Calculated properties

Compound & Space group & System & Theory & Result \\
\hline
SbSe & #11 & temperature: 600, bands: hse06, carriers: electrons, doping: 19 & strained cells' levels (r²SCAN, without spin-orbit coupling) & CBM deformation potential E_def 1.6 eV \\
CuAuGa2Te4 & Pc & temperature: 600, bands: hse06, carriers: holes, doping: 19 & AMSET without the carriers' screening of phonons (r²SCAN's bands fitted to HSE06's, with spin-orbit coupling) & AMSET-calculated hole mobility μ_h at 600 K 68 cm²/Vs; AMSET hole mobility along the second-best axis at 600 K 66 cm²/Vs; fraction of hole scattering due to polar phonons in the pure crystal at 600 K 93 %; Fröhlich scattering rate for holes in the pristine material at 600 K 44.3 per ps; hole mobility at p = 10¹⁹ cm⁻³ and 600 K (AMSET) 54 cm²/Vs; AMSET electrical conductivity at 600 K for a hole concentration of 10¹⁹ cm⁻³ 86 S/cm \\
ZnIn2GeN4 & I-42m & - & r2SCAN & crystal density 6.57 g cm⁻³; energy relative to competing phases 47 meV per atom; cohesive energy per atom 3.83 eV/atom \\
NbVZn4Ga2 & #123 & - & r2SCAN & net magnetic moment μ 0.0 μB/atom \\